* α-tellurium(IV) oxide, Ir replacing Te: r2SCAN meta-GGA Q_Bader(Ir), q = +2 2.12 e, Q_Bader(Ir), q = +1 1.93 e, Q_Bader(Ir), q = 0 1.72 e, Q_Bader(Ir), q = -3 0.69 e, Q_Bader(Ir), q = -5 0.64 e
* boron nitride (BN) (F-43m, no. 216), Ir replacing B: r2SCAN meta-GGA Q_Bader(Ir), q = +2 1.39 e, Q_Bader(Ir), q = +1 1.20 e, Q_Bader(Ir), q = 0 0.98 e, Q_Bader(Ir), q = -1 0.72 e, Q_Bader(Ir), q = -2 0.44 e